Simulation summary

Within r²SCAN, the dilute limit of Si doping in Ti3Sb [No. 223] (remark: it replaces Sb) is found to have a heat of solution at saturation of 0.59 eV and a change of volume of -7.8 Å³ per solute atom.
Within r²SCAN, KSbO3-type La3Ir3O11 is found to have a nearest neighbours (Ir–O) of 1.98 Å and a nearest neighbours (La–O) of 2.33 Å.
Within DD-RSH-CAM, a missing selenium atom in Zr3Sn2Se8 [No. 12] (Wyckoff 4i, at 0.38 0 0.56 in direct coordinates) (remark: further charges may be stable) is found to have a transition level above valence band (+2/+1) of 0.85 eV, a transition level below conduction band (+2/+1) of 0.00 eV, a transition level above valence band (+1/0) of 0.85 eV and a transition level below conduction band (+1/0) of 0.00 eV.
A cobalt-for-zinc substitution in spinel ZnSc2O4 was studied in r2SCAN with HSE06 band edges (remark: further charges may be stable), where its zero phonon line (electron capture at charge +1) equals 3.10 eV, its relaxation energy (electron capture at charge +1) equals 0.95 eV, its mean phonon energy (electron capture at charge +1) equals 75 meV, its lower bound on the Huang Rhys factor (electron capture at charge +1) equals 12.6, its classical barrier to nonradiative capture (electron capture at charge +1) equals 1.21 eV and its emission peak if radiative (electron capture at charge +1) equals 2.15 eV.